chalcopyrite CuBSe2, gallium on the copper site, 1-in-8 replacement by OFR2 (remark: doubtful: it includes the strain energy of another functional's geometry) → substitution energy E_sub 2.5 eV
YScN2 (yttrium scandium nitride) [Cmmm, no. 65], carbon on the nitrogen site (site 4 of 4), 1-in-24 replacement by MACE-MPA-0 (machine-learned potential) → substitution energy E_sub 3.4 eV
BiAlO3 (bismuth aluminum oxide) [P4mm, no. 99], titanium on the aluminum site, 1-in-8 replacement by SevenNet-l3i5 (machine-learned potential) → substitution energy E_sub -0.6 eV
intermetallic HfPd5Al [P4/mmm, no. 123], cadmium on the palladium site (12-fold site), 1-in-20 replacement by r2SCAN → substitution energy E_sub 1.0 eV
Hf4ZrC4 (hafnium zirconium carbide) [I4/m, no. 87], nitrogen on the carbon site, 1-in-16 replacement by r2SCAN (remark: doubtful: two programs disagree under PBEsol) → substitution energy E_sub -1.8 eV
NaFeSO4F [P-1, no. 2], nitrogen on the oxygen site (site 4 of 4), 1-in-16 replacement by PBEsol → substitution energy E_sub 2.7 eV
Ba2CdS3 (barium cadmium sulfide) [Pnma, no. 62], scandium on the barium site (10-fold site), 1-in-16 replacement by PET-OMat-S (machine-learned potential) → substitution energy E_sub 1.2 eV
chalcopyrite MgGeAs2, gallium on the germanium site, 1-in-8 replacement by vdW-DF (remark: doubtful: it includes the strain energy of another functional's geometry) → substitution energy E_sub 0.0 eV
TaSe2 (tantalum selenide) [P-6m2, no. 187], germanium on the selenium site (site 1 of 4), 1-in-24 replacement by optB88-vdW (remark: doubtful: it includes the strain energy of another functional's geometry) → substitution energy E_sub 2.6 eV
cristobalite-type GeO2 [P4_12_12, no. 92], antimony on the germanium site, 1-in-8 replacement by r2SCAN+rVV10 (remark: doubtful: it includes the strain energy of another functional's geometry) → substitution energy E_sub 2.6 eV
Cd4Zn2S3Te3 [P1, no. 1], silver on the cadmium site (site 3 of 4), 1-in-8 replacement by PBEsol → substitution energy E_sub 1.3 eV
YSc4In3N8 [C2/m], P substituting for N (next to 2 In, 2 Sc and 2 Y), 1 in 16 by PBEsol → substitution energy E_sub 2.8 eV